Calculated properties

With PBE, we obtain for Ga2PN in P-4m2 (at 8 GPa) (remark: without LO-TO splitting) a highest Γ-point phonon frequency of 512 cm⁻¹.
Calculations on PbZrO2Br2 in P4mm with PBE+D3(BJ) (remark: without LO-TO splitting) yield a highest Γ-point phonon frequency of 506 cm⁻¹.
With PBEsol, we obtain for ScSe in Fm-3m, no. 225 (on the lattice of ScS) (remark: without LO-TO splitting) a highest Γ-point phonon frequency of 324 cm⁻¹.
Calculations on ordered Mg0.5Hg0.5S in R3m, no. 160 (+1.5% biaxial strain in the (0001) plane) with r2SCAN (remark: without LO-TO splitting) yield a highest Γ-point phonon frequency of 328 cm⁻¹.
Calculations on rock-salt VC in Fm-3m (+2% biaxial strain in the (001) plane) with r2SCAN (remark: without LO-TO splitting) yield a highest Γ-point phonon frequency of 558 cm⁻¹.
Calculations on a 2D slab of GeS (-0.75% uniaxial strain along a shortest lattice vector) with PBE (remark: without LO-TO splitting) yield a highest Γ-point phonon frequency of 335 cm⁻¹.
Calculations on Ce3ZrO8 in C2/m, no. 12 with SevenNet-l3i5 (machine-learned potential) (remark: without LO-TO splitting) yield a highest Γ-point phonon frequency of 564 cm⁻¹.
Calculations on Pb2TiHfO6 in P4/mmm, no. 123 with MACE-MPA-0 (machine-learned potential) (remark: without LO-TO splitting) yield a highest Γ-point phonon frequency of 718 cm⁻¹.
With MACE-MPA-0 (machine-learned potential), we obtain for MnAuNiGe in F-43m, no. 216 (remark: without LO-TO splitting) a highest Γ-point phonon frequency of 173 cm⁻¹.
Calculations on Au2Pb in Fd-3m (+0.8% biaxial strain in the (001) plane) with EAM (force field) (remark: without LO-TO splitting) yield a highest Γ-point phonon frequency of 126 cm⁻¹.
With AM05, we obtain for delta-WN in P-6m2 (remark: without LO-TO splitting) a highest Γ-point phonon frequency of 486 cm⁻¹.
With PBEsol, we obtain for cubic CsCdCl3 (+3% biaxial strain in the (001) plane) (remark: without LO-TO splitting) a highest Γ-point phonon frequency of 259 cm⁻¹.